formula  space group  functional  Fermi energy range ΔE_F between the two doping limits [eV]
Cu2Se3Si  No. 9  derived from HSE06, and from the study of doping limits (r2SCAN+rVV10, against HSE06's band edges)  1.17
Ge2O6Sn  No. 136  derived from HSE06, and from the study of doping limits (r2SCAN, against HSE06's band edges)  4.13
AgIn2SbTe2  No. 119  derived from HSE06, and from the study of doping limits (r2SCAN+rVV10, against HSE06's band edges)  0.53
ordered AlSb0.125As0.875  No. 216  derived from HSE06, and from the study of doping limits (r2SCAN, against HSE06's band edges)  2.69
stannite copper cadmium germanium selenide  No. 121  derived from HSE06, and from the study of doping limits (r2SCAN+rVV10, against HSE06's band edges)  0.60
pyrite-type SnO2  Pa-3  derived from HSE06, and from the study of doping limits (r2SCAN, against HSE06's band edges)  3.69
cubic cadmium peroxide  No. 205  derived from HSE06, and from the study of doping limits (r2SCAN, against HSE06's band edges)  2.70
spinel Lu2MgSe4  -  derived from HSE06, and from the study of doping limits (r2SCAN, against HSE06's band edges)  2.99
CuGaMg2S4  No. 31  derived from HSE06, and from the study of doping limits (r2SCAN+rVV10, against HSE06's band edges)  1.40
CdGa4As4S  R3m  derived from HSE06, and from the study of doping limits (r2SCAN, against HSE06's band edges)  1.65
ordered CdGe0.5Si0.5P2  No. 82  derived from HSE06, and from the study of doping limits (r2SCAN+rVV10, against HSE06's band edges)  1.77
CuIn2LiTe4  No. 82  derived from HSE06, and from the study of doping limits (r2SCAN, against HSE06's band edges)  1.01
ordered Mg0.25Hg0.5Cd0.25Te  No. 121  derived from HSE06, and from the study of doping limits (r2SCAN+rVV10, against HSE06's band edges)  1.15
PdSeO3 (palladium selenite)  No. 11  derived from HSE06, and from the study of doping limits (r2SCAN+rVV10, against HSE06's band edges)  2.65
CuIn3P2S2  No. 115  derived from HSE06, and from the study of doping limits (r2SCAN, against HSE06's band edges)  0.82
ordered Ba0.875Sr0.125TiO3  No. 107  derived from HSE06, and from the study of doping limits (r2SCAN, against HSE06's band edges)  3.35
Cu2Hg3S4  No. 14  derived from HSE06, and from the study of doping limits (r2SCAN+rVV10, against HSE06's band edges)  0.75
columbite titanium dioxide  -  derived from HSE06, and from the study of doping limits (r2SCAN, against HSE06's band edges)  2.81
O7Sc2Ti2  No. 12  derived from HSE06, and from the study of doping limits (r2SCAN, against HSE06's band edges)  2.98
Cu2GeSe3TeZn  No. 1  derived from HSE06, and from the study of doping limits (r2SCAN+rVV10, against HSE06's band edges)  0.48
Ga2GeTe  No. 122  derived from HSE06, and from the study of doping limits (r2SCAN, against HSE06's band edges)  0.90
LiS2Sc  No. 166  derived from HSE06, and from the study of doping limits (r2SCAN, against HSE06's band edges)  2.28
AgCuGa2O4  P-6m2  derived from HSE06, and from the study of doping limits (r2SCAN, against HSE06's band edges)  2.20
6H-silicon carbide  No. 186  derived from HSE06, and from the study of doping limits (r2SCAN, against HSE06's band edges)  5.12
ordered Cd0.25Zn0.75Se  No. 215  derived from HSE06, and from the study of doping limits (r2SCAN+rVV10, against HSE06's band edges)  2.74
Al5Sb3Te3  Pmm2  derived from HSE06, and from the study of doping limits (r2SCAN+rVV10, against HSE06's band edges)  1.28
Al2SnTe  No. 122  derived from HSE06+D3, and from the study of doping limits (r2SCAN, against HSE06's band edges)  0.94
AlTaO4 (aluminum tantalate)  No. 65  derived from HSE06, and from the study of doping limits (r2SCAN, against HSE06's band edges)  2.16
black phosphorus  No. 64  derived from HSE06, and from the study of doping limits (r2SCAN+rVV10, against HSE06's band edges)  2.82
Al2SiTe  No. 122  derived from HSE06, and from the study of doping limits (r2SCAN, against HSE06's band edges)  1.05
N2ZnZr  No. 33  derived from HSE06, and from the study of doping limits (r2SCAN, against HSE06's band edges)  0.99
ordered MgSe0.5S0.5  No. 115  derived from HSE06, and from the study of doping limits (r2SCAN+rVV10, against HSE06's band edges)  4.22